Calculated properties

1. clean GaAs(001) with the β2(2×4) reconstruction, reaction H2S(g) → SH* + H* (dissociative adsorption) at the two atoms of one dimer (bare As and bare As), one of the top dimers, in-plane cell area 2.55 nm²: r2SCAN+rVV10 S–As distance for the bond formed in the reaction, in the product 2.37 Å, H–As distance for the bond formed in the reaction, in the product 1.51 Å